When the V–Ru pair (neutral atoms, isolated) (lowest electronic state found, relative to the separate atoms) is calculated with scalar-relativistic ωB97M-V (remark: not checked against measurements), the pair potential V(r) at r = 0.6 Å is 953.2 eV, the pair potential V(r) at r = 0.7 Å is 526.1 eV, the pair potential V(r) at r = 0.8 Å is 292.1 eV, the pair potential V(r) at r = 0.9 Å is 166.4 eV, the pair potential V(r) at r = 1 Å is 96.21 eV and the pair potential V(r) at r = 1.1 Å is 55.18 eV. We ran r2SCAN+rVV10 on Bi_In in free-standing monolayer InSe (remark: such values missed their lab check) and found that its charge-state transition level (+1/+2) referenced to the VBM is -0.21 eV, its charge-state transition level (+1/+2) under the CBM is 2.28 eV, its position of the +2/+1 defect transition level relative to E_vac is -6.48 eV, its charge-state transition level (0/+1) referenced to the VBM is 0.38 eV, its charge-state transition level (0/+1) under the CBM is 1.69 eV and its position of the +1/0 defect transition level relative to E_vac is -5.88 eV. When W on Hf's site in monoclinic HfO2 (P21/c) is calculated with DD-RSH-CAM, the emission bandwidth at 300 K for electron capture by a center of charge +2 is 0.72 eV. When the C–Ga pair (neutral atoms, isolated) (lowest electronic state found, positive if the Ga end is positive) is calculated with scalar-relativistic r2SCAN, the dipole moment at a separation of 0.4 Å is 0.57 D, the dipole moment at a separation of 0.45 Å is -0.22 D, the dipole moment at a separation of 0.5 Å is -0.76 D, the dipole moment at a separation of 0.6 Å is -0.87 D, the dipole moment at a separation of 0.7 Å is 0.98 D and the dipole moment at a separation of 0.8 Å is 1.25 D. When hexagonal Mg3Pd (P6_3/mmc) (r2SCAN structure) is calculated with LAK, the ⟨vF⟩ is 9.41 ×10⁵ m/s. We ran DFT-LDA on rutile TiO2 with 1 Ti replaced by Ge in a supercell of 8 formula units (stress-free, space group C2/m, the ideal rutile cell's axes a ≤ b) (remark: not checked against measurements) and found that its lattice parameter a is 4.533 angstrom, its unit-cell dimension b is 4.533 angstrom, its c-axis lattice constant is 2.916 angstrom, its volume per formula unit is 29.95 Å³ and its largest absolute difference between a cell angle and 90° is 0.1 °. When Sn substitutional at the Se site of freestanding single-layer 2H-MoSe2 is calculated with r2SCAN+rVV10 (remark: not checked against measurements), the formation energy when neutral (from α-Sn and solid Se) is 2.79 eV. We ran a collision-limit estimate on ωB97M(2)//PBE0-D3(BJ) with Lindemann falloff on the gas-phase reaction Cu(dmap)2 → Cu(dmap) + dmap (dmap: 1-dimethylamino-2-propoxide) (remark: not checked against measurements) and found that its log10 of the upper-bound rate coefficient in s⁻¹ (300 °C, 100 Pa N2 buffer gas) is -10.2. We ran TASK on r2SCAN+rVV10 geometries on hexagonal 2H-WSe2 (P63/mmc) with W sites 2% occupied by Ta (3.2×10²⁰ dopants/cm³) (bulk layered crystal, periodic array of neutral dopants, at the undoped r2SCAN+rVV10 lattice, no spin-orbit coupling) (remark: not checked against measurements) and found that its number of mobile holes per impurity atom is 1. We ran r2SCAN-D4//ωB97X-D3(BJ) on the precursor complex in the gas-phase ligand metathesis of IrCl3 with Zn(C2H5)2 giving Ir(C2H5)Cl2 and Zn(C2H5)Cl (triplet) (remark: not checked against measurements; strong spin-orbit coupling is left out) and found that its H(298 K) − ΣH(free reactants, 298 K) is -60.1 kJ mol⁻¹. We ran r2SCAN on rescaled PBEsol geometries on a suspended (111)-oriented film, 1.87 nm in thickness, of cubic CoAl (Pm-3m) (23 atomic layers, both faces Al-terminated) (remark: this method missed its lab check on elements' work functions) and found that its work function is 4.72 eV. When the Sc–Sb pair (neutral atoms, isolated) (lowest electronic state found, relative to the separate atoms) is calculated with scalar-relativistic Hartree-Fock (remark: not checked against measurements), the pair potential V(r) at r = 0.25 Å is 10976.1 eV, the pair potential V(r) at r = 0.3 Å is 7141.5 eV, the pair potential V(r) at r = 0.35 Å is 4817.1 eV, the pair potential V(r) at r = 0.4 Å is 3384.4 eV, the pair potential V(r) at r = 0.45 Å is 2460.5 eV and the pair potential V(r) at r = 0.5 Å is 1841.7 eV. We ran HSE on the W_Y defect in monoclinic YAl3N4 (Cm) (an ordered alloy) and found that its nearest-neighbor W-N distance (charge state 0) is 1.94 angstrom and its tungsten displacement from the lattice site in the 0 charge state is 0.24 angstrom. When cubic GaAs (F-43m) (in shear on (111) along [-1-12], other stresses relaxed) is calculated with r²SCAN, the Cauchy shear stress at 1.4% shear strain is 0.56 GPa, the Cauchy shear stress at 3.5% shear strain is 1.43 GPa, the Cauchy shear stress at 7% shear strain is 2.98 GPa, the Cauchy shear stress at 10.5% shear strain is 4.62 GPa, the Cauchy shear stress at 14% shear strain is 6.26 GPa and the Cauchy shear stress at 17.5% shear strain is 7.82 GPa. We ran harmonic transition-state theory on optB88-vdW//rev-vdW-DF2 on the reaction AlH3(N(CH3)3)* → AlH2(N(CH3)3)* + H* on Al/Ni-terminated NiAl(110) precovered with 2.4 acac per nm² (1.64 nm² cell, acac: acetylacetonate) (remark: the same calculation in rev-vdW-DF2 missed its lab check on clean surfaces' barriers; may be too fast, as any rise to the separated fragments isn't counted) and found that its log10 kf(200 °C) in s⁻¹ is 10.8, its log10 kf(300 °C) in s⁻¹ is 11.3, its log10 kf(400 °C) in s⁻¹ is 11.6 and its log10 γ (reaction probability per gas-phase collision with the surface, no blocking by the layer, 300 °C) is 0.0. We ran r²SCAN on a Ga atom (neighbours O at 1.79, 1.79, 1.85 and 1.93 Å; nearest metal Zn at 2.84 Å) in a-InGaZnO (In:Ga:Zn = 1:3:6) (defect-free, quenched sample 2) (remark: not checked against measurements; a learned potential made the glass) and found that its initial-state ΔBE(Ga 1s) vs. the Ga mean in the defect-free film is 0.03 eV. When Al randomly substituted for Ru in tetragonal Ru2Al3 (I4/mmm) (12.0 per 100 lattice sites, or 30% of the Ru sites) is calculated with GGA-PBEsol, the r.m.s. atomic displacement √⟨u²⟩ relative to the lattice sites is 0.20 angstrom and the largest principal strain against the perfect crystal at equal volume (in any cell, uncertain by up to 2 points) is 2.0 %. We ran HSE06 (partly with r2SCAN force constants) + T-matrix and Boltzmann transport on the carbon monovacancy (V_C) in 4H-SiC (4H polytype, quasi-cubic (k) C site, charge +2, no free-carrier scattering, averaged over directions) (remark: the same calculation in r2SCAN missed its lab check on dopants that give free carriers; the defect's scattering is probably a little low; from a small supercell, whose images affect the defect strongly; a lower structure may have been missed; this charge state may not be the stable one) and found that its phononic thermal conductivity at 300 K with 1 × 10¹⁷ defects per cubic centimeter is 469 W m⁻¹ K⁻¹, its phonon heat conductivity for 1 × 10¹⁸ defects per cubic centimetre at 300 K is 448 W m⁻¹ K⁻¹, its κL at 300 K with 1 × 10¹⁹ defects/cm³ is 354 W m⁻¹ K⁻¹ and its phononic thermal conductivity at 300 K with 1 × 10²⁰ defects per cubic centimeter is 191 W m⁻¹ K⁻¹. We ran r2SCAN+rVV10 on pyrrole adsorbed on amorphous SiO2 with 4.1 OH per nm² (coverage 0.69 per nm², intact) (remark: this method missed its lab check; one small patch, and a learned potential made the glass; the surface is metastable, as it has a lower form) and found that its adsorption energy (negative if bound) is -0.77 eV. We ran rev-vdW-DF2 on 1,5-cyclooctadiene adsorbed as an adlayer on Cu(111) (1.41 nm² cell, cod: 1,5-cyclooctadiene) and found that its surface work function at 0.7 adsorbates/nm² is 4.37 eV, its adsorbate Bader charge, averaged over the adlayer, at 0.7 adsorbates/nm² is 0.02 e, its surface work function at 1.4 adsorbates/nm² is 4.17 eV and its adsorbate Bader charge, averaged over the adlayer, at 1.4 adsorbates/nm² is -0.01 e. We ran PBEsol ΔSCF on r2SCAN+rVV10 geometries on a surface Ru atom (bonded to H and 9 Ru; 1.2 Å below the adsorbate-free surface's top heavy atom) beside the adsorbed product of the step SiMe3(NMe2) → SiMe3* + NMe2* on Ru(0001), with a quarter layer of O in hcp hollows (2×2) (coverage 0.99 per nm²) (remark: its lab check passed, but had no case like this; the product may have lower forms) and found that its Ru 3d5/2 binding energy (referenced to the Fermi level, calibrated to one measured line) is 279.61 eV and its Ru 3d5/2 binding energy shift relative to the substrate peak is -0.39 eV. When the gas-phase dissociative electron attachment e⁻ + SiF3(OtBu) → SiF2(OtBu)⁻ + F is calculated with ωB97M-V//ωB97X-D3(BJ) (remark: not checked against measurements), the 0 K thermochemical threshold energy is 4.97 eV. When cation-deficient wurtzite Al0.67Sc0.33N with 2.08% of cation sites vacant to compensate O on 6.25% of anion sites (stress-free, one quasi-random Al31Sc16N45O3 cell) is calculated with DFT-LDA (remark: the same calculation in r2SCAN+rVV10 missed its lab check), the kt^2 is 24.7 %. We ran ωB97M-V//ωB97X-D3(BJ) on the gas-phase dissociation SiMe3(NC4H8)⁺ → SiMe2(NC4H8)⁺ + CH3 (ligand: pyrrolidino) (remark: not checked against measurements) and found that its dissociation energy (T = 0 K) is 1.86 eV. We ran r²SCAN on an O atom (bonded to 3 Ga at 1.84 to 1.97 Å) in Ga2O3 (amorphous) (defect-free, quenched sample 2) (remark: such values missed their lab check; a learned potential made the glass; the sign means little, as η is near 1) and found that its ¹⁷O quadrupole coupling constant (C_Q) is 3.68 MHz and its asymmetry ηQ of the quadrupole coupling tensor is 0.98. When a stepped Mo(321) slab with one Pt-for-Mo substitution in its topmost atomic plane is calculated with BEEF-vdW on rescaled rev-vdW-DF2 geometries (remark: the same calculation in rev-vdW-DF2 missed its lab check on pure metals), the substitution energy E_sub (Pt on the Mo site, elemental solid reference states) is -1.21 eV and the E_seg (vs. equivalent site 4.0 Å deep, negative when this site is preferred) is -1.55 eV. When a-SiOₓ, x = 1.75, with a single Cu interstitial (charge +2, Fermi level at mid-gap, mean over cells' lowest sites) is calculated with r²SCAN (remark: not checked against measurements; the glass is a bond-switching model; charge or spin leaves the guest in some cells), the solution energy with bulk copper as the reference state is 5.85 eV and the insertion energy relative to an isolated Cu atom is 1.95 eV. When gaseous Ag(Me-amd) (name: (N,N'-dimethylacetamidinato)silver) is calculated with ωB97X-D3(BJ), the q_Hirshfeld(Ag) is 0.39 e and the Hirshfeld charge on the N,N'-dimethylacetamidinato ligand is -0.39 e. When Sb substituting for Si at the coincidence interface of Si-terminated CoSi2(111) with Ru(0001) (one solute atom per 0.86 nm², matched at 7:13 surface cells, rotated by 5.2°, Ru strained by 2% and 2%) is calculated with r²SCAN (remark: not checked against measurements; an idealized interface, with no sites tried inside the Ru; the conductor would break within itself first), the E_seg,FS (substitutional site in bulk CoSi2, solute on the CoSi2 fracture surface, negative if favourable) is -2.38 eV. When the reaction Ru(tmm)(CO)3 → Ru(tmm)(CO)2* + CO (Ru(tmm)(CO)3 = tricarbonyl(trimethylenemethane)ruthenium) at a full inhibitor layer of butanethiol (bound by BuSH + OH* → C4H9S* + H2O; 3.1 per nm²) on a-Ta2O5 (4.7 OH/nm²) (1.27 nm² cell) is calculated with r2SCAN+rVV10 (remark: not checked against measurements; from a constrained structure, not a true saddle; one patch of a glass that a learned potential made; the slab has a lower form), the ETS − E(separated reactants) is 1.07 eV, the activation energy from the adsorbed state is 1.77 eV and the increase in TS energy caused by the inhibitor, relative to the uninhibited surface, each at its best site is 0.39 eV. We ran HSE06-D3(BJ)//r2SCAN+rVV10 with a ωB97M-V cluster correction on the etch step (*Si)SiI3 + I(g) → *Si• + SiI4(g) (I• breaking the last Si-Si back bond) on Si(111), with one H on each top Si atom (1.15 nm² cell) (remark: not checked against measurements; without the halogen atom's spin-orbit coupling) and found that its reaction energy from the separated reactants to the separated products is 0.19 eV. We ran r2SCAN-D4//ωB97X-D3(BJ) on gaseous Si(OtBu) (name: (tert-butoxo)silicon) (remark: not checked against measurements) and found that its vertical ionization energy is 6.48 eV, its adiabatic ionization potential is 5.99 eV, its EA_vert is 0.43 eV, its adiabatic electron affinity is 0.58 eV and its anion vertical electron detachment energy (VEDE) is 0.72 eV.